DFT results

Q: What does PBEsol+DMFT give for SnPdY$_{2}$ (space group Amm2, orthorhombic)?
A: The maximum PM-phase persistent d-shell moment is 0.010 μB, the maximum equal-time d-shell moment is 0.739 μB and the ratio of the quasiparticle effective mass to the band mass is 1.003.

Q: What does PBEsol+DMFT give for CrSe$_{2}$ (space group Cmcm, orthorhombic)?
A: The maximum PM-phase persistent d-shell moment is 0.267 μB and the maximum equal-time d-shell moment is 2.134 μB.